DFT results

* Hg6S5Se (space group P-4m2, #115): revTPSS (remark: doubtful: it includes the strain energy of another functional's geometry) formation energy -0.08 eV atom⁻¹
* ScGa2BAs4 (space group Pm, #6): GGA-PBE formation energy -0.18 eV atom⁻¹